Simulation summary

At the transition-state theory on rev-vdW-DF2//r2SCAN+rVV10 level, the reaction [CH3O3S]* + Ru(tmm)(CO)3 → [CH3O3S]Ru(tmm)(CO)2* + CO (Ru(tmm)(CO)3 = tricarbonyl(trimethylenemethane)ruthenium) at a full inhibitor layer of methanesulfonic acid (bound by MeSO3H + OH* → CH3SO3* + H2O; 3.4 per nm²), less one molecule per cell, on amorphous SiO₂ with 4.1 OH/nm² (in-plane cell area 1.45 nm², pressure of the gas 10 Pa) (remark: not checked against measurements; an unconfirmed saddle; one patch of a glass that a learned potential made; the slab has a lower form; with estimated vibrations) shows a log10 of the rate constant from the adsorbed state in s⁻¹ at 250 °C of -7.2. According to transition-state theory on rev-vdW-DF2//r2SCAN+rVV10, the reaction [C4H9S]* + CoCp2 → C5H5* + [C4H9S]Co(C5H5) (CoCp2 = bis(cyclopentadienyl)cobalt) at a full inhibitor layer of butanethiol (bound by BuSH → C4H9S* + ½ H2; 6.1 per nm²), less one molecule per cell, on pristine Cu(111) (in-plane cell area 1.48 nm², pressure of the gas 10 Pa) (remark: not checked against measurements; a lower path may exist; an inhibitor lifts off the surface, over an unknown barrier; an unconfirmed saddle; with estimated vibrations) has a log10 of the rate constant from the adsorbed state in s⁻¹ at 250 °C of -14.6. According to transition-state theory on ωB97M-V//r2SCAN+rVV10, the reaction [C2H3O2]* + Ru(tmm)(CO)3 → [C2H3O2]Ru(tmm)(CO)2* + CO (Ru(tmm)(CO)3 = tricarbonyl(trimethylenemethane)ruthenium) at a full inhibitor layer of acetic acid (bound by AcOH + OH* → C2H3O2* + H2O; 4.1 per nm²), less one molecule per cell, on amorphous TiO₂ with 4.1 OH/nm² (in-plane cell area 1.46 nm², pressure of the gas 10 Pa) (remark: not checked against measurements; an unconfirmed saddle; one patch of a glass that a learned potential made; with estimated vibrations) has a log10 of the rate constant from the adsorbed state in s⁻¹ at 250 °C of -4.8. According to transition-state theory on rev-vdW-DF2//r2SCAN+rVV10, the reaction Hf(NMe2)4 → Hf(NMe2)3* + NMe2* (Hf(NMe2)4 = tetrakis(dimethylamido)hafnium) at a full inhibitor layer of hexafluoroacetylacetone (enol) (bound by Hhfac → C5HO2F6* + ½ H2; 2.5 per nm²) on pristine Ru(0001) (in-plane cell area 1.57 nm², pressure of the gas 10 Pa) (remark: not checked against measurements; an unconfirmed saddle; the inhibitors move aside, over an unknown barrier; with estimated vibrations) has a log10 of the rate constant from the adsorbed state in s⁻¹ at 250 °C of -11.0. At the transition-state theory on ωB97M-V//r2SCAN+rVV10 level, the reaction N-H* + Mo(NtBu)2(NMe2)2 → N-Mo(NtBu)2(NMe2)* + HNMe2 (Mo(NtBu)2(NMe2)2 = bis(tert-butylimido)bis(dimethylamido)molybdenum) at a full inhibitor layer of acetylacetone (enol) (bound by Hacac + NH2* → C5H7O2* + NH3; 3.4 per nm²) on amorphous Si3N4 with 4.3 NH2 and 4.3 NH per nm² (1.16 nm² cell, gas at 10 Pa) (remark: not checked against measurements; crowded by its periodic images; from a constrained structure, not a true saddle; its edge-sharing tetrahedra may be unusually reactive; one patch of a glass that a learned potential made; the slab has a lower form; with estimated vibrations) shows a log10 of the rate constant from the adsorbed state in s⁻¹ at 250 °C of -58.5. At the transition-state theory on rev-vdW-DF2//r2SCAN+rVV10 level, the reaction O-H* + MoCp2H2 → O-MoH(C5H5)2* + H2 (MoCp2H2 = bis(cyclopentadienyl)dihydridomolybdenum) on Cu₂O(100) model of the Cu native oxide, with 5.6 bridging OH sites per nm² (in-plane cell area 1.43 nm², pressure of the gas 10 Pa) (remark: this method missed its lab check on sticking probabilities; a higher saddle may lie on the way; an unconfirmed saddle; with estimated vibrations) shows a log10 of the rate constant from the adsorbed state in s⁻¹ at 250 °C of -8.1. At the transition-state theory on HSE06-D3(BJ)//r2SCAN+rVV10 level, the reaction C3H9Si* + H2 → C3H10Si + H* at a full inhibitor layer of (dimethylamino)trimethylsilane (bound by SiMe3(NMe2) + H* → SiC3H9* + C2H7N; 3.9 per nm²) on amorphous Ta₂O₅ with 4.7 OH/nm² (in-plane cell area 1.27 nm², pressure of the gas 10 Pa) (remark: r2SCAN+rVV10 missed its lab check on layers' densities and losses; one patch of a glass that a learned potential made; the slab has a lower form; with estimated vibrations) shows a log10 of the rate constant from the adsorbed state in s⁻¹ at 250 °C of -12.7. At the transition-state theory on HSE06-D3(BJ)//r2SCAN+rVV10 level, the reaction O-[C4H12NSi]* + WF6 → O-WF5* + [C4H12NSi]F at a full inhibitor layer of bis(dimethylamino)dimethylsilane (bound by SiMe2(NMe2)2 + H* → SiC4H12N* + C2H7N; 1.8 per nm²) on amorphous Al₂O₃ with 7.2 OH/nm² (in-plane cell area 1.11 nm², pressure of the gas 10 Pa) (remark: not checked against measurements; an unconfirmed saddle; one patch of a glass that a learned potential made; the slab has a lower form; with estimated vibrations) shows a log10 of the rate constant from the adsorbed state in s⁻¹ at 400 °C of 0.9. At the transition-state theory on optB88-vdW//r2SCAN+rVV10 level, the reaction [C9H15N2]* + Hf(NMe2)4 → NMe2* + [C9H15N2]Hf(NMe2)3* (Hf(NMe2)4 = tetrakis(dimethylamido)hafnium) at a full inhibitor layer of 1,3-diisopropylimidazol-2-ylidene (bound by IiPr → C9H15N2* + ½ H2; 1.3 per nm²) on pristine W(110) (in-plane cell area 1.48 nm², pressure of the gas 10 Pa) (remark: not checked against measurements; from a constrained structure, not a true saddle; with estimated vibrations) shows a log10 of the rate constant from the adsorbed state in s⁻¹ at 250 °C of -22.3. At the transition-state theory on ωB97M-V//r2SCAN+rVV10 level, the reaction O-[C3H9Si]* + HfCl4 → O-HfCl3* + [C3H9Si]Cl at a full inhibitor layer of (dimethylamino)trimethylsilane (bound by SiMe3(NMe2) + H* → SiC3H9* + C2H7N; 2.7 per nm²) on amorphous MoO₃ slab with a surface OH density of 4.1 per nm², modeling the native oxide on molybdenum (in-plane cell area 1.46 nm², pressure of the gas 10 Pa) (remark: not checked against measurements; an unconfirmed saddle; one patch of a glass that a learned potential made; with estimated vibrations) shows a log10 of the rate constant from the adsorbed state in s⁻¹ at 250 °C of -2.6. According to transition-state theory on optB88-vdW//r2SCAN+rVV10, the reaction Mo(cht)(CO)3 → Mo(cht)(CO)2* + CO* (Mo(cht)(CO)3 = tricarbonyl(cycloheptatriene)molybdenum) at a full inhibitor layer of butylphosphonic acid (bound by BuPO3H2 → PC4H10O3* + ½ H2; 5.9 per nm²), less one molecule per cell, on pristine Mo(110) (in-plane cell area 1.54 nm², pressure of the gas 10 Pa) (remark: not checked against measurements; from a constrained structure, not a true saddle; the inhibitors move aside, over an unknown barrier; the reference layer relaxed to a lower form; with estimated vibrations) has a log10 of the rate constant from the adsorbed state in s⁻¹ at 250 °C of -64.5. At the transition-state theory on optB88-vdW//r2SCAN+rVV10 level, the reaction Hf(MeCp)2Me(OMe) → Hf(MeCp)2Me* + OMe* (Hf(MeCp)2Me(OMe) = methoxo(methyl)bis(methylcyclopentadienyl)hafnium) on clean (100) surface of TiN (in-plane cell area 1.16 nm², pressure of the gas 10 Pa) (remark: r2SCAN+rVV10 missed its lab check on sticking probabilities; with estimated vibrations) shows a log10 of the rate constant from the adsorbed state in s⁻¹ at 250 °C of 3.0. According to transition-state theory on optB88-vdW//r2SCAN+rVV10, the reaction [I]* + HfCp(NMe2)3 → NMe2* + [I]Hf(C5H5)(NMe2)2 (HfCp(NMe2)3 = (cyclopentadienyl)tris(dimethylamido)hafnium) at a full inhibitor layer of iodoethane (bound by EtI → C2H5* + I*; 1.7 per nm²), less one molecule per cell, on amorphous HfO₂ with 6.7 OH/nm² (in-plane cell area 1.19 nm², pressure of the gas 10 Pa) (remark: not checked against measurements; one patch of a glass that a learned potential made; with estimated vibrations) has a log10 of the rate constant from the adsorbed state in s⁻¹ at 250 °C of -4.5. At the transition-state theory on HSE06-D3(BJ)//r2SCAN+rVV10 level, the reaction O-H* + Ru(PhEt)(Et-chd) → O-Ru(PhEt)(Et-chd·H)* (Ru(PhEt)(Et-chd) = (1-ethyl-1,4-cyclohexadiene)(ethylbenzene)ruthenium) on hydroxylated monoclinic ZrO₂(-111) with 4.5 bridging OH nm⁻² (in-plane cell area 1.33 nm², pressure of the gas 10 Pa) (remark: r2SCAN+rVV10 missed its lab check on sticking probabilities; a lower path may exist; with estimated vibrations) shows a log10 of the rate constant from the adsorbed state in s⁻¹ at 250 °C of -2.1. According to transition-state theory on HSE06-D3(BJ)//r2SCAN+rVV10, the reaction Ge2H6 → GeH3* + GeH3* on bare Ge(100) slab with buckled Ge–Ge dimers in p(2×2) periodicity (in-plane cell area 1.28 nm², pressure of the gas 10 Pa) (remark: r2SCAN+rVV10 missed its lab check on sticking probabilities; a lower path may exist; with estimated vibrations) has a log10 of the rate constant from the adsorbed state in s⁻¹ at 250 °C of 4.4. According to transition-state theory on HSE06-D3(BJ)//r2SCAN+rVV10, the reaction O-H* + Ru(EtCp)2 → O-Ru(EtCp)* + EtCpH (Ru(EtCp)2 = bis(ethylcyclopentadienyl)ruthenium) on NH₂/OH/NH-terminated amorphous Si₂N₂O (1.7, 3.4 and 3.4 groups/nm², respectively) (in-plane cell area 1.18 nm², pressure of the gas 10 Pa) (remark: r2SCAN+rVV10 missed its lab check on sticking probabilities; its edge-sharing tetrahedra may be unusually reactive; one patch of a glass that a learned potential made; the slab has a lower form) has a log10 of the rate constant from the adsorbed state in s⁻¹ at 250 °C of -9.7. At the transition-state theory on ωB97M-V//r2SCAN+rVV10 level, the reaction B2H6 → B2H5* + H* (opening one of the surface's Si-Si bonds) on (110)-oriented silicon terminated with one hydrogen per topmost surface atom (in-plane cell area 1.25 nm², pressure of the gas 10 Pa) (remark: r2SCAN+rVV10 missed its lab check on sticking probabilities; with estimated vibrations) shows a log10 of the rate constant from the adsorbed state in s⁻¹ at 250 °C of -16.0. At the transition-state theory on rev-vdW-DF2//r2SCAN+rVV10 level, the reaction HfCp2Me2 → Hf(C5H5)Me2* + C5H5* (HfCp2Me2 = bis(cyclopentadienyl)dimethylhafnium) on pristine Pt(111) (in-plane cell area 1.07 nm², pressure of the gas 10 Pa) (remark: this method missed its lab check on sticking probabilities; a higher saddle may lie on the way; a lower, reacted state exists; its electronic state is in doubt) shows a log10 of the rate constant from the adsorbed state in s⁻¹ at 250 °C of 11.9. According to transition-state theory on optB88-vdW//r2SCAN+rVV10, the reaction OH* + H2 → H* + H2O on wz-CoO(0001) with 5.7 bridging OH nm⁻², as a model of the native oxide on cobalt (in-plane cell area 1.40 nm², pressure of the gas 10 Pa) (remark: r2SCAN+rVV10 missed its lab check on barriers; this method nearly closes the oxide's gap; with estimated vibrations) has a log10 of the rate constant from the adsorbed state in s⁻¹ at 250 °C of 8.2.